DFT results

Formula & Case & Method & Remark & Result \\
\hline
neutral He atom interacting with a neutral Be atom in vacuum & lowest state found, referenced to the free atoms & scalar-relativistic r2SCAN & not checked against measurements & interaction potential at an internuclear distance of 1.2 Å 2.608 eV; interaction potential at an internuclear distance of 1.3 Å 2.112 eV; interaction potential at an internuclear distance of 1.4 Å 1.748 eV; interaction potential at an internuclear distance of 1.5 Å 1.460 eV; interaction potential at an internuclear distance of 1.6 Å 1.222 eV; interaction potential at an internuclear distance of 1.8 Å 0.841 eV \\
interstitial N₂ in a-InGaZnO with In:Ga:Zn = 1:2:1 & average over void-adjacent sites, EF = EC, referenced to gas-phase N₂ & HISS & a learned potential made the glass; not checked against measurements; without dispersion & charged-state formation energy (q = 0) 0.91 eV \\